First-principles data

Within RPBE on r²SCAN+rVV10 geometries, a shorted capacitor of polar (Pca21) Hf0.5Zr0.5O2 (111) between Pt(111) electrodes (6 cation planes thick, ordered alloy, fcc Pt strained to fit the film, abrupt single-domain model, polarization counted from cubic fluorite, with Si in place of all the outermost cations at its top interface) (remark: not checked against measurements; an electrode reconstructed; rough, as the potential in the film isn't linear) is found to have a polarisation-induced change in mean electron barrier Δφ_n (both interfaces, up state minus down state) of -0.93 eV.